* bixbyite In2O3 [Ia-3], Ag on In's site, charge +1, spin 1/2, on the In site with 6 O at a mean 2.18 Å, about Ci symmetry, nucleus: In with 6 O at 2.12 to 2.26 Å, 3.37 Å from the atom with the most spin, mean of 2 alike: r2SCAN on HSE06 geometries (remark: the sign means little, as η is near 1) ¹¹⁵In nuclear quadrupole coupling constant 86.2 MHz